Calculated properties

- 3C-SiC [F-43m], Pt on Si's site, 3C polytype, charge -1, spin 3/2, about Td symmetry, nucleus: C with 4 Si at 1.88 to 1.89 Å, 3.62 Å from the atom with the most spin, mean of 12 alike: DD-PBE0 on HSE06 geometries carbon-13 contact hyperfine coupling 1.09 MHz, dipolar part of the ¹³C hyperfine interaction, (A∥ − A_iso)/2 0.17 MHz, spin-up minus spin-down electron count in the atom's Voronoi cell 0.008 electrons
- Fe(110) with an adatom, reaction Fe* + 2 CH3COOH(g) → Fe(CH3COO)2(g) + H2(g) at the added Fe atom (originally bonded to 4 Fe), 1.44 nm² cell: RPBE//r2SCAN+rVV10 (remark: not checked against measurements; its electronic state is in doubt) ΔE_rxn per atom removed (overall reaction) 0.50 eV
- Cu(hfac)(vtms) adsorbed on Al-terminated θ-CuAl2(001) precovered with 13.7 H per nm², 1.83 nm² cell, hfac: hexafluoroacetylacetonate, vtms: vinyltrimethylsilane, SiC5H12: r2SCAN+rVV10//rev-vdW-DF2 (remark: the same calculation in rev-vdW-DF2 missed its lab check on clean surfaces; the surface itself rearranges; the layer rearranges into a higher form than its reference, and a lower one may exist; it may split as it lands; may include a further rebuilding of the surface; it binds differently on the clean surface) change in E_ads with respect to the pristine surface (positive = less strongly bound) 0.85 eV
- Ir(C2H4)2Cp adsorbed on Ir(111) precovered with 5.0 O per nm², 1.61 nm² cell: rev-vdW-DF2 net charge of the adsorbed species by Bader analysis 0.42 e, Δφ on adsorption -1.38 eV, highest harmonic wavenumber of the adsorbate 3153 cm^-1